Computed values

At the PBEsol level, a sheet of BiSbBr6 shows an enthalpy of formation of -0.83 eV atom⁻¹.
According to PBE, the hcp Zr (11-20) surface (8.1-Å-thick slab) has a γ_surf of 1.65 J/m^2. In experiments on Zr (α (hcp), P63/mmc), the mean surface energy is 1.9 J/m².
At the r2SCAN level, N substituting for O (site 3 of 3) in Mg2Zn3O5 in Imm2 (20% N) shows a length of lattice vector a of 3.191 Å, a unit-cell parameter b of 15.92 Å, a unit cell dimension c of 4.730 Å, an average distance from the dopant site to its 4 nearest neighbors of 2.021 Å and a volumetric strain based on volume per atom of 1.568 %.
At the HSE06@PBE level, a 2D sheet of BiSbSeTe2 in #11 (number of layers: 1) shows an EA of 4.18 eV.
At the SevenNet-l3i5 (machine-learned potential) level, the CoPtOSe (11-20) surface in #160 (9.4-Å-thick slab) shows a γ_surf of 0.06 J/m^2.
According to PET-OMat-S (machine-learned potential), the Mo2WC3 (010) surface in #8 (4.3-Å-thick slab) has a γ_surf of 3.53 J/m^2.
At the LDA level, the AgCo (10-10) surface in #166 (5.5-Å-thick slab) (remark: doubtful: it includes the strain energy of another functional's geometry) shows a γ_surf of 1.66 J/m^2.
According to PBEsol, tetragonal spinel Mn3O4 has a largest atomic spin magnetic moment of 4.029 μ_B. Measurements on it find an ordered moment of 3.25 μB (hausmannite, for Mn, 4.7 K, octahedral B' site).